{"compound": "YSnTe3", "space_group": "C2/m", "method": "HSE06", "calculated band gap [eV]": 0.0}